First-principles data

At the PBE level, a (001) slab of O2Ti(B) (C2/m, no. 12) (19.0 Å thick layer) shows a nearest-neighbor distance averaged over all atoms of 1.863 Å, a film thickness t from the outermost nuclear positions of 17.34 Å and a shortest interatomic distance of 1.771 Å.
According to PBE, a (100) slab of tetragonal rutile O2V (6.9 Å thick layer) has a nearest-neighbor distance averaged over all atoms of 1.838 Å, a film thickness t from the outermost nuclear positions of 6.521 Å and a shortest interatomic distance of 1.782 Å.
At the PBE level, a (110) slab of MnO (ca. 9 Å thick, outermost manganese exchanged for cadmium) shows a nearest-neighbor distance averaged over all atoms of 2.096 Å, a height difference Δz between the highest and lowest atoms of 9.441 Å and a nearest-neighbour distance from a substitution site to the rest of the slab of 2.514 Å.
According to PBEsol, a (11-20) slab of AgBiS2 (R-3m, no. 166) (6.0 Å thick layer) has a nearest-neighbor distance averaged over all atoms of 2.635 Å, a film thickness t from the outermost nuclear positions of 4.017 Å and a shortest interatomic distance of 2.580 Å.
According to PBEsol, a (100) film of W2Ga5 (about 14 Å thick, with Ge for the outermost Ga) has a nearest-neighbor distance averaged over all atoms of 2.621 Å, a height difference Δz between the highest and lowest atoms of 13.13 Å and a nearest-neighbour distance from a substitution site to the rest of the slab of 2.531 Å.
According to PBEsol, the (101) surface of Zr2Si (I4/mcm) (10.3 Å film) has a nearest-neighbor distance averaged over all atoms of 2.713 Å, a film thickness t from the outermost nuclear positions of 8.687 Å and a shortest interatomic distance of 2.601 Å.
According to PBEsol, the (110) surface of CoNiB (Fmmm) (7.1 Å film) has a nearest-neighbor distance averaged over all atoms of 2.018 Å, a film thickness t from the outermost nuclear positions of 6.345 Å and a shortest interatomic distance of 1.972 Å.
According to PBE, a (0001) slab of Pd2Rh (P-3m1, no. 164) (13.5 Å thick layer) has a nearest-neighbor distance averaged over all atoms of 2.734 Å, a film thickness t from the outermost nuclear positions of 11.19 Å and a shortest interatomic distance of 2.729 Å.
According to PBEsol, a (001) slab of monoclinic HfO2 (5.2 Å thick layer) has a nearest-neighbor distance averaged over all atoms of 1.970 Å, a film thickness t from the outermost nuclear positions of 4.439 Å and a shortest interatomic distance of 1.960 Å.
According to PBE, a (11-20) slab of AsPSnZn (R3m, no. 160) (4.1 Å thick layer) has a nearest-neighbor distance averaged over all atoms of 2.439 Å, a film thickness t from the outermost nuclear positions of 2.850 Å and a shortest interatomic distance of 2.425 Å.
According to PBEsol, a (10-10) slab of C14 Mg2Sr (P6_3/mmc, no. 194) (5.6 Å thick layer) has a nearest-neighbor distance averaged over all atoms of 3.250 Å, a film thickness t from the outermost nuclear positions of 3.849 Å and a shortest interatomic distance of 3.052 Å.
According to PBEsol, a (010) slab of BiSbSeTe2 (Cm, no. 8) (8.5 Å thick layer) has a nearest-neighbor distance averaged over all atoms of 2.760 Å, a film thickness t from the outermost nuclear positions of 6.546 Å and a shortest interatomic distance of 2.605 Å.